Simulation summary

We ran r²SCAN+rVV10 on a sheet of HfSn3S8 and found that its E_vac − E_VBM is 6.97 eV.

We ran HSE06@PBE on the (110) surface plane of ZnO [F-43m, #216] (8.2-Å-thick slab) and found that its E_vac − E_VBM is 7.48 eV. In the lab, ZnO (P63mc) shows an ionisation energy of 8 eV (approximate).

We ran PBE+D3(BJ) on a nanosheet of Bi4SSeTe4 [C2/m, #12] (thickness 1 layer) and found that its E_vac − E_VBM is 5.38 eV.

When a nanosheet of W2MoS3Se3 [Cm, #8] (thickness 1 layer) is calculated with PBE+D3(BJ) (remark: doubtful), the E_vac − E_VBM is 5.54 eV.

When the (10-10) surface plane of Sc2InN3 [P-3m1, #164] (8.4-Å-thick slab) is calculated with SCAN, the E_vac − E_VBM is 3.76 eV.

When the (110) surface plane of ZB GaAs (6.1-Å-thick slab) is calculated with PBE, the E_vac − E_VBM is 5.02 eV. Experimentally, it has an ionisation energy of 5.47 eV ((110) face, 300 K, photoelectric threshold).

We ran r2SCAN on the (111) surface plane of cubic SrF2 [Fm-3m, #225] (6.6-Å-thick slab) and found that its E_vac − E_VBM is 8.06 eV. Experimentally, SrF2 (Fm-3m) has an ionisation energy of 10.96 eV (printed as work function, Fermi energy plus half the gap).

When the (100) surface plane of Ga6P3Sb2As [C2, #5] (6.1-Å-thick slab) is calculated with HSE06@PBE, the E_vac − E_VBM is 5.51 eV.

When a nanosheet of GeBi2S2Te2 [R3m, #160] (2-layer slab) is calculated with PBE (remark: doubtful), the E_vac − E_VBM is 5.53 eV.

When a film with its surfaces parallel to the (110) planes of InSb (thickness of about 9 Å, with substitution of the outermost Sb by P) is calculated with r2SCAN, the E_vac − E_VBM is 5.08 eV.

We ran PBEsol on the (11-20) surface plane of InGaMgO4 [R3m, #160] (8.4-Å-thick slab) and found that its E_vac − E_VBM is 6.03 eV.

When the (100) surface plane of Ga2AlAs2Sb [Pmn21, #31] (6.2-Å-thick slab) is calculated with PBEsol, the E_vac − E_VBM is 4.99 eV.

We ran HSE06@PBE on the (010) surface of GaAl2P3 [Imm2] (5.8 Å film) and found that its E_vac − E_VBM is 5.98 eV.

We ran HSE06@PBE on the (10-10) surface of hexagonal InGaO3 [P63/mmc] (8.6 Å film) and found that its E_vac − E_VBM is 7.33 eV.

When a sheet of In2Al2Se3Te3 is calculated with PBEsol (remark: doubtful), the E_vac − E_VBM is 5.39 eV.

When a nanosheet of GeSb2Se2Te2 [R3m, #160] (thickness 1 layer) is calculated with r²SCAN+rVV10 (remark: doubtful), the E_vac − E_VBM is 5.15 eV.